DFT results

When an additional O atom in a-Ti₄₂Si₈N₅₀ (in one cell, at the most stable site, with nearby atoms Si 1.61, Ti 1.87, N 2.56 Å away) is calculated with DFT (r2SCAN) (remark: a learned potential made the glass), the Bader charge of O is -1.46 e, the rough partial volume of O is 1.6 Å³ and the largest displacement of a host atom (one of Si) is 0.25 Å.

When the gas-phase reaction Al(CH3CH(CH2)CH3)2(CH2CHCH2) → Al(CH3CH(CH2)CH3)2 + CH2CHCH2 is calculated with r²SCAN-D4//PBE0-D3(BJ) (remark: not checked against measurements), the reaction enthalpy at 298 K is 266.2 kJ/mol.

When rutile-phase TiO₂ with 1 substitutional Zr on the Ti sublattice per 8-formula-unit supercell ((101) film coherently strained to RuO₂, space group P1̄, ideal rutile axes) is calculated with DFT (PBEsol) (remark: not checked against measurements; functionals disagree on whether it's polar; for one orientation of the dopants; undoped rutile TiO2 comes out much too soft; includes local shifts around the defects), the ionic polarization from formal charges is 0.0 μC/cm².

When a 4-atom Ru cluster on a free monolayer of MoS2, with one top S in 16 missing (unreacted with the surface) is calculated with r²SCAN+rVV10 (remark: this method missed its lab check; rests on an intact structure that is metastable against reacting with the surface), the energy of the heaped or upright form less the flat-lying form is -0.33 eV.

We ran harmonic transition-state theory on r²SCAN+rVV10//rev-vdW-DF2 on cyclo[C(CC)CHCHCCHCH]* + O* → cyclo[C(CC)CCHCCHCH]* + OH* on Ru(101̄1) (remark: the same calculation in rev-vdW-DF2 missed its lab check on barriers) and found that its log10 of the forward rate constant in s⁻¹ (200 °C, per site at unit coverages) is -5.6, its log10 of the forward rate constant in s⁻¹ (300 °C, per site at unit coverages) is -2.3, its log10 of the forward rate constant in s⁻¹ (400 °C, per site at unit coverages) is 0.0 and its log10 of the backward rate constant in s⁻¹ (300 °C, per site at unit coverages) is 3.1.

When graphitic-like hexagonal GaN (planarity enforced) with all-Sc cation columns along c making up 41.7% of the cation sites (supercell of Ga₂₈Sc₂₀N₄₈, σij = 0 for all components) is calculated with r²SCAN+rVV10 (remark: the same calculation in HSE06 missed its lab check), the calculated band gap (counting any defect levels) is 1.95 eV.

We ran rev-vdW-DF2 on the reaction CH3CH(CH)OH* → CH3CH(C)OH* + H* on Co(0001) (remark: not checked against measurements) and found that its reaction energy (each species adsorbed separately) is -0.37 eV.

When the Σ3 (552)/(112)[1-10] asymmetric tilt grain boundary in fcc Al is calculated with r²SCAN + Landauer transport (remark: this method missed its lab check), the specific resistance is 0.217 fΩ m², the mean electron reflection probability (incident from the (552) grain) is 22.3 %, the mean electron reflection probability (incident from the (112) grain) is 24.3 % and the Landauer conductance per area is 1.072 ×10¹⁵ S/m².

We ran DFT (PBEsol) on B substituting for Si at the Σ5 (310)[001] symmetric tilt grain boundary in fluorite NiSi₂ (0.92 nm² per solute atom) (remark: not checked against measurements) and found that its segregation energy from a substitutional site in bulk NiSi2 (negative if bound) (most stable site) is -0.94 eV.

We ran r²SCAN ΔSCF on r²SCAN+rVV10 geometries on a surface Si atom (bonded to Cl and 2 Si, and to O of the adsorbate; 1.9 Å below the adsorbate-free surface's top heavy atom) beside reacted acetone (inserted into a surface Si-Si bond) on Si(100)-(2×1):Cl with Cl–Si–Si–Cl dimers (adsorbed at an areal density of 0.85/nm²) (remark: other products may be lower) and found that its core-level Si 2p3/2 binding energy (from the vacuum level of the adsorbate-free surface, calibrated to one measured line) is 106.44 eV, its core-level Si 2p3/2 binding-energy shift (relative to the substrate's own line) is 1.51 eV, its initial-state part of the Si 2p3/2 shift (relative to the substrate's own line) is 0.94 eV and its final-state (screening) part of the Si 2p3/2 shift (relative to the substrate's own line) is 0.57 eV.

We ran DD-PBE0 on HSE06 geometries on Al on Ga's site next to interstitial F in InGaZnO4 [P2/m] (Ga and Zn ordered in rows, charge +2, spin 3/2, about C1 symmetry, nucleus: O with 1 Ga at 1.91 Å and 2 Zn at 2.04 Å, 5.87 Å from the atom with the most spin) and found that its isotropic ¹⁷O hyperfine coupling a is -17.1 MHz, its axial ¹⁷O hyperfine coupling b (A∥ = a + 2b) is -36.5 MHz, its quadrupole coupling eQVzz/h of ¹⁷O is -10.4 MHz and its net spin on the atom (in its Voronoi cell) is 0.695 electrons.

When AlClF₂* on Al/Co-terminated CoAl(110) is calculated with r²SCAN+rVV10//rev-vdW-DF2 (remark: the same calculation in rev-vdW-DF2 missed its lab check; the slab's lower magnetic state isn't used), the adsorption energy (negative if bound) is -2.27 eV and the formation energy (against Al(s), HCl(g), HF(g) and H2(g)) is -5.85 eV.

We ran r²SCAN+rVV10//rev-vdW-DF2 on H₂O* dissociation to OH* + H* on Ni-terminated δ-Ni₂Si(100) (cell axes ordered b < a < c) (remark: the same calculation in rev-vdW-DF2 missed its lab check) and found that its activation barrier from the adsorbed reactant is 1.14 eV and its energy of the transition state relative to the gas-phase reactant is 0.33 eV.

We ran ωB97M-V//ωB97X-D3(BJ) on gaseous W(PF3)3 (name: tris(trifluorophosphine)tungsten) and found that its W 6s share of the extra electron's orbital in the relaxed anion is 48 %, its W 5d share of the extra electron's orbital in the relaxed anion is 14 %, its P 3s share of the extra electron's orbital in the relaxed anion is 9 %, its P 3p share of the extra electron's orbital in the relaxed anion is 9 %, its share of the extra electron's orbital in the relaxed anion that lies outside the free atoms' occupied shells is 17 % and its root-mean-square radius of the extra electron's orbital in the relaxed anion is 2.0 Å.

When an O atom (bonded to 1 In, 1 Ga and 2 Zn; 3.09 Å from the defect) at an O vacancy (charge 0; the missing O was bonded to 1 In and 3 Zn; nearest metals Zn at 1.5 Å, Zn at 1.7 Å, In at 1.9 Å, Zn at 2.5 Å and Zn at 3.6 Å) in amorphous In-Ga-Zn oxide (In:Ga:Zn = 1:1:4) is calculated with DFT (r2SCAN) (remark: not checked against measurements; a learned potential made the glass; with the core hole its sign may differ), the initial-state O 1s binding-energy shift (relative to its element's mean in the defect-free film) is -0.05 eV and the initial-state O 1s binding-energy shift (relative to the same atom without the defect) is 0.01 eV.

When gaseous GeMe2Br2 (name: dibromodimethylgermane) is calculated with ωB97M-V without VV10//ωB97X-D3(BJ), the dipole moment is 2.99 D.

We ran r²SCAN-D4//PBE0-D3(BJ) on the gas-phase reaction Ge(NEt2)4 + H2S → Ge(NEt2)3(SH) + HNEt2 (remark: not checked against measurements) and found that its reaction enthalpy at 298 K is -47.4 kJ/mol.

We ran ωB97M-V/SMD//B3LYP-D4 on the fourth transition state in the aqueous cleavage of the Si-N bond of Si(NH2)2F-NHSiH3 (a cluster model of silicon nitride) by acid hydrolysis with H3O⁺ (1 further explicit water, etchant at 1 mol/L, associative path; at this point: Si-N breaks) and found that its Si-N Wiberg bond order (bond to the leaving group) is 0.06, its intrinsic atomic orbital charge on the central Si is 1.91 e and its intrinsic atomic orbital charge on the leaving N is -1.02 e.

We ran PBE0-D3(BJ)/SMD//B3LYP-D4 on the aqueous oxidation of the Ge-Ge bond of GeH(OH)2-GeH3 (a cluster model of germanium) by HO2⁻ (3 further explicit waters, etchant at 1 mol/L, multistep oxidation) (remark: this method missed its lab check; the change with temperature is unreliable; ωB97M-V's barriers for Ge and SiGe are far above those from measured etch rates) and found that its log10 of the Eyring rate per bond in s⁻¹ (80 °C, 1 mol/L of etchant) is 0.8.

When ruthenium-site molybdenum in RuTi [Pm3̄m, #221] is calculated with optB86b-vdW on r²SCAN geometries (remark: not checked against measurements), the solution energy (against bulk Mo and bulk Ru) is 0.85 eV.

When an aluminum vacancy defect neighboring a hydrogen interstitial defect in 2H-AlN (charge +1, spin 3/2, about Cs symmetry, nucleus: N with 3 Al at 1.88 to 1.90 Å, with the most spin, mean of 3 alike) is calculated with hybrid DFT (HSE06) (remark: a state with opposed spins is lower; the ground state is unsure), the net p spin on the atom (in its PAW sphere) is 0.520 electrons.

We ran B3LYP-D4/C-PCM on the transition state in the aqueous cleavage of the Ga-O bond of Ga(OH)2(H2O)-OZn(OH)(H2O)2 (a cluster model of an oxide of In, Ga, Zn or Sn, such as IGZO or ITO) by acid hydrolysis with H3O⁺ (3 further explicit waters, etchant at 1 mol/L, hydrolysis; at this point: Ga-O breaks) and found that its Ga-O distance (bond to the leaving group) is 2.983 Å and its magnitude of the imaginary frequency is 97 cm-1.

When the reaction MoCl5 → MoCl4* + Cl* at a full inhibitor layer of pyrrole (bound by pyrrole → C4H4N* + ½ H2; 4.6 per nm²) on clean Mo(110) surface (1.54 nm² slab cell, gas phase at 10 Pa) is calculated with transition-state theory on rev-vdW-DF2//r²SCAN+rVV10 (remark: not checked against measurements; each molecule is taken to wait as the bound ion; from a constrained structure, not a true saddle; the adsorbed precursor is ionized, so this holds only at about one per cell; the inhibitors move aside, over an unknown barrier; the top may be a constrained point on the way into the layer; with estimated vibrations), the Arrhenius activation energy of the reaction from the adsorbed state (400 °C) is 1.50 eV, the log10 of the rate constant of the reaction from the adsorbed state in s⁻¹ (400 °C) is 1.1 and the log10 of the forward rate per site in s⁻¹, ignoring the reverse reaction (400 °C) is 0.8.

We ran optB88-vdW//rev-vdW-DF2 on CuAl(310) surface [C2/m, #12] (outer planes as cut: Cu/Al/Cu/Cu at depths of 0.0/0.3/0.6/0.8 Å, axes: 12.1 × 4.1 × 6.9 Å) (remark: not checked against measurements) and found that its surface energy (at mid-range chemical potentials) is 1.54 J/m².